Q: What does a mean-field microkinetic model on r2SCAN+rVV10//rev-vdW-DF2 (worse than guessing on published processes) give for thermal ALD growth of molybdenum on the Mo(111) surface from sequential pulses of Mo((CH3)3CN)2(N(CH3)2)2 and then Si2H6 (doses: 10 Pa for 2 s then 100 Pa for 10 s, with 5 s purges) (remark: this model missed its lab check; the model has no sink for the precursor's carbon, so any that stays limits growth; no growth of Mo, with solid MoSi2 favoured; that may be false, as this functional puts deposition too far uphill)?
A: The net GPC (Mo, 300 °C) is 0.00 atoms/nm² and the net GPC (Mo, 400 °C) is 0.00 atoms/nm².

Task: estimate the RPBE result for Al substituting for Ru at the Σ5 (310)[001] symmetric tilt grain boundary in RuAl with the CsCl structure (antisite coverage of 1 atom per 0.84 nm²) (remark: not checked against measurements).
Answer: E_seg,min (from a substitutional site in bulk RuAl, negative if bound) -0.98 eV

Task: estimate the r²SCAN result for an O atom (bonded to 3 Ga; 2.91 Å from the defect) at an O vacancy holding one H (charge -1; as H on metal; the missing O was bonded to 3 Ga; nearest metals Ga at 1.5 Å, Ga at 1.5 Å, Ga at 1.8 Å, Ga at 3.3 Å and Ga at 3.5 Å) in a-GaZnO (Ga:Zn = 5:1) (remark: not checked against measurements; a learned potential made the glass; metals trap two of the electrons; without the cell's charged background, about 0.2 eV higher per unit of positive charge; with the core hole its sign may differ).
Answer: initial-state ΔBE(O 1s) vs. the O mean in the defect-free film -0.29 eV and ΔEB(O 1s, initial state) with respect to the same site in the defect-free cell -0.20 eV

Q: What does r2SCAN ΔSCF give for an O atom (bonded to 1 Mo at 2.01 Å and 2 Hf at 2.03 to 2.05 Å; 2.9 Å from the defect's centre; 1.9 Å into the monoclinic HfO2(010) from the electrode's outer plane) at N on O's site (1.7 Å into the monoclinic HfO2(010) from the electrode's outer plane) in a stack of Mo(110)–monoclinic HfO2(010)–Mo(110) junction with O added at an areal density of 5.6 nm⁻² (remark: atoms' shifts narrowly missed their lab check; one small model of the interface)?
A: The O 1s BE shift vs. the same atom without the defect is -0.10 eV.